{"formula": "an O vacancy with added N near the interface of amorphous SiO2 on amorphous InGaZnO4", "case": "1.3 Å into the amorphous InGaZnO4 from interface 1", "xc": "r2SCAN meta-GGA", "remark": "one site in one model; a metastable level in HSE06; the glass itself may hold the carrier; includes a wider rearrangement of the stack; the same calculation in HSE06 missed its lab check", "thermodynamic transition level ε(+2/+1) relative to the valence band maximum of amorphous InGaZnO₄ [eV]": 1.01}
{"formula": "V_O with added N near the a-Al₂O₃/a-InGaZnO₄ interface", "case": "5.1 Å into the amorphous Al2O3 from interface 2", "xc": "HISS", "remark": "one site in one model; the same calculation in HSE06 missed its lab check", "thermodynamic transition level ε(0/-1) relative to the valence band maximum of amorphous InGaZnO₄ [eV]": 3.30}